Computed values

PBEsol on r²SCAN geometries run on Si(100)-(2×1), with one OH and one H on each dimer, and every OH on the same side of the row, then modified (OH replaced by F: 0.8 per nm²), recoil ejection of F from the surface, kick along the outward normal to the F atom, which has 1 F-Si bond to the surface and lies 0.59 Å below the highest atom, 1.18 nm² cell at 0 K (remark: the same calculation in r2SCAN missed its lab check on differences between elements' cohesive energies) finished: unrelaxed binding energy of F (cost of removal as a neutral atom, all atoms fixed) = 6.21 eV
PBEsol on r²SCAN geometries run on rearranged amorphous Si3N4 with F and NH, recoil ejection of N from the surface, N atom 1.35 Å below the topmost atom, with 3 N-Si bonds to the surface, recoil along the outward surface normal, 1.16 nm² cell, 0 K (remark: not checked against measurements; a learned potential made the glass) finished: unrelaxed binding energy of N (cost of removal as a neutral atom, all atoms fixed) = 9.93 eV
RPBE on r²SCAN geometries run on initially bare Cu(111), then modified (added F: 1.5 per nm²), recoil ejection of Cu from the surface, kick along the outward normal to the Cu atom, which has 9 Cu-Cu and 1 Cu-F bonds to the surface and lies 1.40 Å below the highest atom, 0.66 nm² cell at 0 K (remark: the same calculation in r2SCAN missed its lab check on differences between elements' cohesive energies) finished: unrelaxed binding energy of Cu (cost of removal as a neutral atom, all atoms fixed) = 3.31 eV
HSE06 on r²SCAN geometries run on α-quartz SiO2(10-10) with 7.6 vicinal silanols per nm², recoil ejection of OH from the surface, entire OH fragment knocked perpendicularly away from the surface, initially held by 1 O–Si bond with its O atom 0.01 Å lower than the highest atom, lateral cell area 1.31 nm², 0 K (remark: not checked against measurements) finished: rigid separation energy of neutral OH from the surface (no atoms relaxed) = 6.32 eV
RPBE on r²SCAN geometries run on Ge(111) surface with every top-layer atom capped by a single H, recoil ejection of GeH from the surface, GeH group with 3 Ge–Ge bonds to the solid and its Ge at 1.55 Å below the outermost atom, launched as a whole along the outward normal, 1.25 nm² surface cell, T = 0 K (remark: the same calculation in r2SCAN missed its lab check on differences between elements' cohesive energies) finished: rigid separation energy of neutral GeH from the surface (no atoms relaxed) = 4.57 eV
PBEsol on r²SCAN geometries run on Si0.5Ge0.5(100)-(2×1):Cl surface with one Cl bonded to each dimer atom, recoil ejection of GeCl from the surface, kick 25° from the outward normal at a random open azimuth to the group GeCl as a whole, which has 2 Ge-Ge and 1 Ge-Si bonds to the surface and whose Ge lies 2.05 Å below the highest atom, 1.22 nm² cell at 0 K (remark: not checked against measurements) finished: rigid separation energy of neutral GeCl from the surface (no atoms relaxed) = 5.00 eV
DFT (r2SCAN) run on initially clean W(110) with 3.5 O atoms added per nm², recoil ejection of O from the surface, T = 0 K, cell area A = 0.85 nm², outward recoil ⊥ surface, outermost O bound to 3 substrate W atoms (remark: this method missed its lab check on differences between elements' cohesive energies) finished: unrelaxed binding energy of O (cost of removal as a neutral atom, all atoms fixed) = 7.49 eV
RPBE on r²SCAN geometries run on initially bare TiN(100), then modified (N replaced by O: 1.4 per nm²), recoil ejection of TiO from the surface, kick along the outward normal to the group TiO as a whole with ligands that it shared with its neighbours, which has 4 Ti-N and 4 O-Ti bonds to the surface and whose Ti lies 0.20 Å below the highest atom, 0.71 nm² cell at 0 K (remark: not checked against measurements) finished: rigid separation energy of neutral TiO from the surface (no atoms relaxed) = 10.86 eV